Computed values

crystal & method & remark & adsorption energy, with more negative values meaning stronger binding [eV] & E$_{f}$ (vs. CH$_{4}$(g), H$_{2}$(g)) [eV] \\
\hline
CH$_{2}$CCHCCH surface species on a RuAl(100) slab with aluminum termination & optB88-vdW//rev-vdW-DF2 & the same calculation in rev-vdW-DF2 missed its lab check & -2.90 & 6.34 \\